MgZnF4 [I41/amd], same cell size and shape as CdZnF4 by PBE → mean NN distance 2.285 Å, avg. NN distance at the Mg site (8 neighbors) 2.282 Å
NbWTe4 [P-6m2] by PBE → mean density of states in a window of roughly ±0.2 eV centred on E_F 0.563 states/eV per atom
14H-SiC, (10-10) plane strained biaxially by +3% by HSE06@PBE → theoretical minimum vertical band gap 3.866 eV; vs lab value: unstrained SiC (cubic, F-43m): smallest direct gap 6.0 eV (300 K)
TiVO4 [Pmn21] by PBEsol → atomic volume 16.1 Å^3/atom